According to r2SCAN+rVV10, CrBr3 (space group R-3) has a conduction-band-edge exchange splitting ΔEex of 0.87 eV. At the r2SCAN+rVV10 level, TaVBr6 (space group P-31m) shows a conduction-band-edge exchange splitting ΔEex of 0.00 eV. According to DFT-r2SCAN, Rb2FeI4 (space group P21) has a conduction-band-edge exchange splitting ΔEex of 0.00 eV.